First-principles data

[GGA-PBEsol] indium copper manganese sulfide In₂CuMnS₄ (I4̄2m, #121), neutral indium vacancy defect, pure-element reservoirs, 32-atom supercell: formation energy = -0.46 eV
[r²SCAN] Ti-Pd compound TiPd₇ (C2/m, #12): density of electronic states g(E) within roughly 0.4 eV on either side of the Fermi level = 0.815 states/eV per atom
[optPBE-vdW] BaPtP2 (P2/m), neutral Ba vacancy, 32-atom cell: density of electronic states g(E) within roughly 0.4 eV on either side of the Fermi level = 0.291 states/eV per atom
[GGA-PBEsol] Au-Cu-Al compound Au₇CuAl₂ (I4/mmm, #139), neutral copper antisite on the gold site (11-fold site), pure-element reservoirs, 30-atom supercell: formation energy = 0.39 eV